Crystal & Symmetry & System & Theory & Remark & Result \\
\hline
YGa2 & I41/amd & - & GAM & - & density of states within about 0.2 eV of the Fermi level 0.498 states/eV per atom \\
C$_{4}$H$_{6}$N$_{4}$O$_{3}$S$_{2}$ & P$\bar{1}$, #2 & - & HSE06+D3(BJ) & - & calculated band gap 4.50 eV \\
Ba2NbO4 & I4/mmm & - & r²SCAN & - & volume 16.1 Å³ per atom \\
MnTaSe$_{5}$ & P2$_{1}$/m, #11 & [010] axis strained uniaxially by -0.75% & EV93 & not the ground state & magnetic moment 0.53 μB per atom \\
InBi$_{2}$S$_{4}$Cl & C2/m, #12 & - & GGA-PBEsol & - & bulk modulus 54 GPa \\
GaW$_{3}$C$_{2}$ & P6$_{3}$/mmc, #194 & -2.4% biaxial (0001) strain at constant perpendicular cell length & HSE & - & density of states within about 0.4 eV of the Fermi level 0.480 states/eV per atom \\
H$_{3}$CdSBr$_{3}$ & P1, #1 & - & DFT-LDA & - & formation energy -0.74 eV per atom \\
trirutile-type Bi$_{2}$MgO$_{6}$ & - & +2% biaxial (001) strain at constant perpendicular cell length & r²SCAN & - & energy relative to the unstrained cell 7.664 meV/atom; mean in-plane stress, positive in tension 5.114 GPa \\
Li$_{2}$RbAsCl$_{6}$ & R$\bar{3}$, #148 & - & r²SCAN & - & formation energy -1.59 eV per atom \\
Ru$_{3}$CrLa$_{2}$P$_{4}$ & P$\bar{4}$m2, #115 & - & HSE & doubtful & magnetic moment 0.34 μB per atom \\
GaAuNb & P$\bar{6}$m2, #187 & - & RPA@r2SCAN & doubtful: it includes the strain energy of another functional's geometry & formation energy -0.23 eV per atom \\
Pt$_{2}$RhCu$_{5}$ & P3m1, #156 & - & r²SCAN & - & density 12.89 g/cm³; mean distance to the nearest neighbour 2.563 Å; lattice constant a 2.652 Å; lattice constant c 17.15 Å; mean distance from the Cu site to its 12 nearest neighbours 2.610 Å \\
ZnLiNaTe$_{2}$ & P3m1, #156 & - & mTASK & - & hole mass (harmonic mean over directions) 0.567 m_e \\
ZnBeCu$_{4}$Ge$_{2}$Se$_{6}$Te$_{2}$ & Pm, #6 & -0.8% equibiaxial strain in (001) & PET-OMat-S (machine-learned potential) & - & volume 22.7 Å³ per atom \\
TaSr$_{6}$O$_{8}$ & Fm$\bar{3}$m, #225 & -1% equibiaxial strain in (001) & MS-PBEl & - & calculated band gap 0.00 eV \\
GaMnNi$_{2}$ & I4/mmm, #139 & P = 15 GPa & N12 & - & orbital moment of the most magnetic element 0.028 μB \\